Simulation summary

[DFT-r2SCAN] Cu7Ag16LiP8S32 (I-4, tetragonal): net magnetic moment = 0.00 μB per atom
[DFT-r2SCAN] Rh3Ti (Pm-3m, cubic): net magnetic moment = 0.00 μB per atom
[r2SCAN+U] TaTi8AlCa10Si10O50 (P-1, triclinic): net magnetic moment = 0.00 μB per atom
[DFT-r2SCAN] Ti3Pd7 (Pmmm): net magnetic moment = 0.00 μB per atom
[DFT-r2SCAN] LiCaSb (F-43m): net magnetic moment = 0.00 μB per atom
[rev-vdW-DF2] In3Se4 (R-3m, rhombohedral): net magnetic moment = 0.00 μB per atom
[DFT-r2SCAN] Sc4BS3 (Cmmm, orthorhombic): net magnetic moment = 0.00 μB per atom
[DFT-r2SCAN] Lu3P2S (P-3m1, trigonal): net magnetic moment = 0.00 μB per atom
[r2SCAN+rVV10] PbGe3 (P-4m2): net magnetic moment = 0.00 μB per atom
[r2SCAN+rVV10] ordered Mg0.5Hg0.5SiAs2 (I-4, tetragonal): net magnetic moment = 0.00 μB per atom
[DFT-r2SCAN] Nb3Tl2Se6 (P-62m, hexagonal): net magnetic moment = 0.00 μB per atom
[DFT-r2SCAN] GaHf2N (P63/mmc, hexagonal): net magnetic moment = 0.00 μB per atom